First-principles data

1. ZnAg₂F₄ [Pbam]: r²SCAN bulk modulus 69 GPa
2. ScTiCu [P4/nmm]: r²SCAN bulk modulus 97 GPa
3. ZnCo₂Ti₃ [P4/mmm]: r²SCAN bulk modulus 146 GPa
4. ordered CaZr₀.₂₅Ti₀.₇₅GeO₅ [P1̄]: r²SCAN bulk modulus 116 GPa
5. Mn₅Si₂ [P4₁2₁2]: r²SCAN bulk modulus 93 GPa
6. AgPd₂Se [Cmcm]: r²SCAN bulk modulus 122 GPa
7. ZnIrCaGe₂ [I4̄m2]: r²SCAN bulk modulus 98 GPa
8. CuRhMn₂ [Pmm2]: r²SCAN bulk modulus 136 GPa